Simulation summary

crystal; symmetry; case; functional; remark; electron effective mass [m_e]
InGa3Te2S2; Pm; -; rev-vdW-DF2; doubtful: the gap is so narrow that the bands may be inverted; 0.28
Al2Ge2O7; P2_1/c; -; r²SCAN; -; 0.39
Cl5H2In; P1; -; DFT-LDA; -; 0.80
Ag3Br6Cl2I; C2/m; -; r2SCAN+D3(BJ); -; 0.26
Ca4Al3GaAs4O4; Cm; -; r2SCAN+D3(BJ); -; 0.32
GaS2; P-1; -; PBEsol+D3; -; 0.41
Br4Cl2LuY; C2; -; HLE17; doubtful; 2.31
AuCuO4Rb10Te2; I4/mmm; -; PBEsol+D3(BJ); doubtful; 0.58
AuClCsF2; C2/m; -; r²SCAN; doubtful; 6.52
Pb2Bi2AsPO10; P1; -; r²SCAN; -; 0.64
In2Al3GaAs4Sb2; P1; -; TASK; -; 0.11
AgBr5K2; I4mm; -; r²SCAN; doubtful; 0.41
wurtz-stannite Ag2CdS4Si; -; -; GGA-PBEsol; -; 0.18
Cd8SeSTe6; Pm; -; GGA-PBEsol; doubtful: the gap is so narrow that the bands may be inverted; 0.05
Tl2CSe2S; Cc; -; mBEEF; -; 1.77
Cs2InBr5; I4mm; -; r²SCAN; -; 0.53
K2Li2O4Pb; C2/m; -; GGA-PBEsol; -; 0.43
As3BiCa8O2; Amm2; -; GGA-PBEsol; -; 0.24
ordered HgAl0.5Ga1.5Se2Te2; C2; -; GGA-PBEsol; -; 0.12
Al4Ga4In4NP11; Fmm2; -; r²SCAN; -; 0.31
Rb2MgCdF6; Fm-3m; -; BLYP+D3(BJ); -; 0.50
MgGaAlS3Te; P1; -; PBEsol+D3(BJ); -; 0.40
Al2LaLuO6; P4/mmm; -; r²SCAN; -; 0.51
Ca2HgBr6; C2/m; sheet, 3 layers; r2SCAN+D3(BJ); -; 0.51